First-principles data

An O atom (bonded to 2 Ga and 1 Zn; 2.92 Å from the defect) at interstitial H (charge -1; as a hydroxyl; nearest metals Ga at 2.4 Å, In at 2.5 Å, In at 2.6 Å, In at 2.8 Å and Ga at 3.0 Å) in low-density non-crystalline InGaZnO4 (mass density 4.75 g/cm³) was studied in LAK on r2SCAN geometries (remark: such values missed their lab check; a learned potential made the glass; it may ionize in a larger cell; metals trap two of the electrons, and in HSE06 such forms are almost never as stable as charge +1), where its ¹⁷O C_Q equals 4.16 MHz.